Calculated properties

Ca₂FePt₃Si₄ [P4̄m2] was studied in r²SCAN, where its number of electrons in occupied 3d states per Fe atom equals 6.8, its iron 3d band centre (filled states only, Fermi level at zero) equals -2.41 eV, its number of electrons in occupied 5d states per Pt atom equals 9.0, its platinum 5d band centre (filled states only, Fermi level at zero) equals -4.48 eV, its number of electrons in occupied 3p states per Si atom equals 3.1 and its silicon 3p band centre (filled states only, Fermi level at zero) equals -3.81 eV.
La2Ni9Sb [Cmmm] was studied in r²SCAN, where its number of electrons in occupied 5s states per Sb atom equals 1.5, its antimony 5s band centre (filled states only, Fermi level at zero) equals -10.84 eV, its number of electrons in occupied 5p states per Sb atom equals 3.6 and its antimony 5p band centre (filled states only, Fermi level at zero) equals -4.56 eV.
Ni₆CuZn₃ [P2₁/m] was studied in r²SCAN, where its number of electrons in occupied 3d states per Ni atom equals 9.0, its nickel 3d band centre (filled states only, Fermi level at zero) equals -1.77 eV, its number of electrons in occupied 3d states per Cu atom equals 9.8, its copper 3d band centre (filled states only, Fermi level at zero) equals -3.04 eV, its number of electrons in occupied 3d states per Zn atom equals 10 and its zinc 3d band centre (filled states only, Fermi level at zero) equals -7.37 eV.
Within r²SCAN, Ti₂VC₂ [Cmcm] is found to have a number of electrons in occupied 3d states per Ti atom of 2.9, a titanium 3d band centre (filled states only, Fermi level at zero) of -2.40 eV, a number of electrons in occupied 3d states per V atom of 3.8, a vanadium 3d band centre (filled states only, Fermi level at zero) of -2.71 eV, a number of electrons in occupied 2p states per C atom of 3.4 and a carbon 2p band centre (filled states only, Fermi level at zero) of -3.82 eV.
Within r2SCAN+rVV10, zinc gallium telluride [I4̄2m] is found to have a number of electrons in occupied 3d states per Zn atom of 10, an occupied Zn 3d band center relative to the valence band maximum of -7.03 eV, a number of electrons in occupied 4s states per Ga atom of 1.2, an occupied Ga 4s band center relative to the valence band maximum of -7.13 eV, a number of electrons in occupied 4p states per Ga atom of 1.9 and a number of electrons in occupied 5s states per Te atom of 1.7.
Within r2SCAN+rVV10, Cs₂SnBr₂Cl₂ [I4/mmm] is found to have a number of electrons in occupied 5p states per Cs atom of 6.0, an occupied Cs 5p band center relative to the valence band maximum of -8.74 eV, a number of electrons in occupied 5s states per Sn atom of 1.9, an occupied Sn 5s band center relative to the valence band maximum of -5.69 eV, a number of electrons in occupied 5p states per Sn atom of 1.5 and a number of electrons in occupied 4p states per Br atom of 5.6.
hexagonal elpasolite Cs₂NaGaF₆ was studied in r²SCAN, where its number of electrons in occupied 5p states per Cs atom equals 5.9, its occupied Cs 5p band center relative to the valence band maximum equals -4.13 eV, its number of electrons in occupied 4s states per Ga atom equals 0.4, its occupied Ga 4s band center relative to the valence band maximum equals -4.27 eV, its number of electrons in occupied 4p states per Ga atom equals 0.6 and its occupied Ga 4p band center relative to the valence band maximum equals -2.52 eV.
HgNbI₆ [C2/m] was studied in r2SCAN+rVV10, where its number of electrons in occupied 5d states per Hg atom equals 10, its occupied Hg 5d band center relative to the valence band maximum equals -6.35 eV, its number of electrons in occupied 4d states per Nb atom equals 3.9, its occupied Nb 4d band center relative to the valence band maximum equals -2.52 eV, its number of electrons in occupied 5p states per I atom equals 5.2 and its occupied I 5p band center relative to the valence band maximum equals -1.96 eV.
Within r²SCAN, Pd₂InTe [P2₁/c] is found to have a number of electrons in occupied 4d states per Pd atom of 9.3, a palladium 4d band centre (filled states only, Fermi level at zero) of -3.10 eV, a number of electrons in occupied 5s states per In atom of 1.2, an indium 5s band centre (filled states only, Fermi level at zero) of -5.70 eV, a number of electrons in occupied 5p states per In atom of 1.8 and an indium 5p band centre (filled states only, Fermi level at zero) of -3.30 eV.
LaMnGa₆ [P4/mmm] was studied in r²SCAN, where its number of electrons in occupied 4s states per Ga atom equals 1.1, its gallium 4s band centre (filled states only, Fermi level at zero) equals -6.70 eV, its number of electrons in occupied 4p states per Ga atom equals 2.1 and its gallium 4p band centre (filled states only, Fermi level at zero) equals -3.58 eV.
Within r²SCAN, LaRuIrGe₂ [I4̄m2] is found to have a number of electrons in occupied 5d states per Ir atom of 8.0, an iridium 5d band centre (filled states only, Fermi level at zero) of -3.19 eV, a number of electrons in occupied 4s states per Ge atom of 1.3, a germanium 4s band centre (filled states only, Fermi level at zero) of -9.50 eV, a number of electrons in occupied 4p states per Ge atom of 2.7 and a germanium 4p band centre (filled states only, Fermi level at zero) of -3.77 eV.
Hf₅TiIn₆ [Immm] was studied in r²SCAN, where its number of electrons in occupied 5d states per Hf atom equals 3.1, its hafnium 5d band centre (filled states only, Fermi level at zero) equals -1.81 eV, its number of electrons in occupied 3d states per Ti atom equals 2.8, its titanium 3d band centre (filled states only, Fermi level at zero) equals -1.25 eV, its number of electrons in occupied 5s states per In atom equals 1.0 and its indium 5s band centre (filled states only, Fermi level at zero) equals -6.38 eV.
Within r²SCAN, TiPt₂Zn₂Ga [Pmc2₁] is found to have a number of electrons in occupied 4s states per Ga atom of 1.3, a gallium 4s band centre (filled states only, Fermi level at zero) of -7.44 eV, a number of electrons in occupied 4p states per Ga atom of 2.8 and a gallium 4p band centre (filled states only, Fermi level at zero) of -4.14 eV.
Within r2SCAN+rVV10, La₄AuAsS₂ [P2/m] is found to have a number of electrons in occupied 5d states per La atom of 2.1, a lanthanum 5d band centre (filled states only, Fermi level at zero) of -2.69 eV, a number of electrons in occupied 4f states per La atom of 0.2, a lanthanum 4f band centre (filled states only, Fermi level at zero) of -2.66 eV, a number of electrons in occupied 5d states per Au atom of 9.5 and a gold 5d band centre (filled states only, Fermi level at zero) of -5.21 eV.
Within r²SCAN, Au₂SnP₂ [Cmcm] is found to have a number of electrons in occupied 3p states per P atom of 3.5 and a phosphorus 3p band centre (filled states only, Fermi level at zero) of -5.35 eV.
Within r²SCAN, TlAgCaF₆ [P4₂nm] is found to have a number of electrons in occupied 6s states per Tl atom of 0.6, an occupied Tl 6s band center relative to the valence band maximum of -6.90 eV, a number of electrons in occupied 6p states per Tl atom of 0.5, an occupied Tl 6p band center relative to the valence band maximum of -4.83 eV, a number of electrons in occupied 4d states per Ag atom of 9.9 and an occupied Ag 4d band center relative to the valence band maximum of -0.75 eV.
Ca₃Ni₂Cu₂Sb₄ [P3̄m1] was studied in r²SCAN, where its number of electrons in occupied 3d states per Ni atom equals 8.9, its nickel 3d band centre (filled states only, Fermi level at zero) equals -1.73 eV, its number of electrons in occupied 3d states per Cu atom equals 9.8, its copper 3d band centre (filled states only, Fermi level at zero) equals -3.17 eV, its number of electrons in occupied 5s states per Sb atom equals 1.7 and its antimony 5s band centre (filled states only, Fermi level at zero) equals -9.79 eV.
Ba₅Ga₅Bi [P6̄m2] was studied in r²SCAN, where its number of electrons in occupied 5p states per Ba atom equals 5.9, its barium 5p band centre (filled states only, Fermi level at zero) equals -14.58 eV, its number of electrons in occupied 4s states per Ga atom equals 1.3, its gallium 4s band centre (filled states only, Fermi level at zero) equals -6.09 eV, its number of electrons in occupied 4p states per Ga atom equals 2.6 and its number of electrons in occupied 6s states per Bi atom equals 1.8.
Tl₂Sn₂Se₃ [C2/m] was studied in r2SCAN+rVV10, where its number of electrons in occupied 4p states per Se atom equals 4.5 and its selenium 4p band centre (filled states only, Fermi level at zero) equals -3.22 eV.
Within r²SCAN, Ti₃VS₆ [R3̄] is found to have a number of electrons in occupied 3d states per Ti atom of 2.7, a titanium 3d band centre (filled states only, Fermi level at zero) of -3.29 eV, a number of electrons in occupied 3d states per V atom of 3.8, a vanadium 3d band centre (filled states only, Fermi level at zero) of -2.05 eV, a number of electrons in occupied 3p states per S atom of 4.6 and a sulfur 3p band centre (filled states only, Fermi level at zero) of -4.07 eV.
Within r²SCAN, Ba2CaIr4Ge4 [Cmcm] is found to have a number of electrons in occupied 4p states per Ge atom of 3.1 and a germanium 4p band centre (filled states only, Fermi level at zero) of -3.39 eV.
Within r²SCAN, Ni₆AlAs [P4/mmm] is found to have a number of electrons in occupied 3d states per Ni atom of 8.9, a nickel 3d band centre (filled states only, Fermi level at zero) of -2.05 eV, a number of electrons in occupied 3p states per Al atom of 2.4, an aluminum 3p band centre (filled states only, Fermi level at zero) of -4.39 eV, a number of electrons in occupied 4s states per As atom of 1.7 and an arsenic 4s band centre (filled states only, Fermi level at zero) of -12.65 eV.
HfTa2Fe3 [P4/mmm] was studied in r²SCAN, where its number of electrons in occupied 5d states per Hf atom equals 3.2, its hafnium 5d band centre (filled states only, Fermi level at zero) equals -2.30 eV, its number of electrons in occupied 5d states per Ta atom equals 4.1, its tantalum 5d band centre (filled states only, Fermi level at zero) equals -2.82 eV, its number of electrons in occupied 3d states per Fe atom equals 6.9 and its iron 3d band centre (filled states only, Fermi level at zero) equals -2.02 eV.
Within r2SCAN+rVV10, K2PdVS4 [Fddd] is found to have a number of electrons in occupied 3p states per S atom of 4.7 and a sulfur 3p band centre (filled states only, Fermi level at zero) of -3.03 eV.
Within r²SCAN, Mg₁₆Zn₁₂Sn [Cm] is found to have a number of electrons in occupied 3d states per Zn atom of 10, a zinc 3d band centre (filled states only, Fermi level at zero) of -7.66 eV, a number of electrons in occupied 5s states per Sn atom of 1.8, a tin 5s band centre (filled states only, Fermi level at zero) of -7.79 eV, a number of electrons in occupied 5p states per Sn atom of 4.2 and a tin 5p band centre (filled states only, Fermi level at zero) of -3.28 eV.
Within r²SCAN, La₃Tl [Pm3̄m] is found to have a number of electrons in occupied 5d states per La atom of 2.2, a lanthanum 5d band centre (filled states only, Fermi level at zero) of -1.02 eV, a number of electrons in occupied 4f states per La atom of 0.1, a lanthanum 4f band centre (filled states only, Fermi level at zero) of -0.74 eV, a number of electrons in occupied 6s states per Tl atom of 1.3 and a thallium 6s band centre (filled states only, Fermi level at zero) of -6.39 eV.
Nb₂PtZn₃ [P6₃/mmc] was studied in r²SCAN, where its number of electrons in occupied 4d states per Nb atom equals 4.6, its niobium 4d band centre (filled states only, Fermi level at zero) equals -1.67 eV, its number of electrons in occupied 5d states per Pt atom equals 9.0, its platinum 5d band centre (filled states only, Fermi level at zero) equals -3.89 eV, its number of electrons in occupied 3d states per Zn atom equals 9.9 and its zinc 3d band centre (filled states only, Fermi level at zero) equals -7.38 eV.
Mo₂TeS₃ [P3m1] was studied in r2SCAN+rVV10, where its number of electrons in occupied 3p states per S atom equals 4.3 and its occupied S 3p band center relative to the valence band maximum equals -4.13 eV.
Within r²SCAN, ytterbium disilicide [I4₁/amd] is found to have a number of electrons in occupied 5d states per Yb atom of 2.1, an ytterbium 5d band centre (filled states only, Fermi level at zero) of -4.13 eV, a number of electrons in occupied 4f states per Yb atom of 13.7, an ytterbium 4f band centre (filled states only, Fermi level at zero) of -0.61 eV, a number of electrons in occupied 3p states per Si atom of 2.8 and a silicon 3p band centre (filled states only, Fermi level at zero) of -4.36 eV.
C₃H₁₀N₁₀O₂ [P1̄] was studied in r2SCAN+rVV10, where its number of electrons in occupied 2p states per N atom equals 3.3 and its occupied N 2p band center relative to the valence band maximum equals -4.76 eV.
Within r²SCAN, ZrNiH₃ [Cmcm] is found to have a number of electrons in occupied 4d states per Zr atom of 3.2, a zirconium 4d band centre (filled states only, Fermi level at zero) of -3.61 eV, a number of electrons in occupied 3d states per Ni atom of 8.9, a nickel 3d band centre (filled states only, Fermi level at zero) of -2.21 eV, a number of electrons in occupied 1s states per H atom of 1.2 and a hydrogen 1s band centre (filled states only, Fermi level at zero) of -6.74 eV.
Within r²SCAN, RhAsO4 [I41md] is found to have a number of electrons in occupied 4d states per Rh atom of 7.2, an occupied Rh 4d band center relative to the valence band maximum of -2.95 eV, a number of electrons in occupied 4s states per As atom of 0.8, an occupied As 4s band center relative to the valence band maximum of -11.39 eV, a number of electrons in occupied 4p states per As atom of 1.2 and an occupied As 4p band center relative to the valence band maximum of -7.78 eV.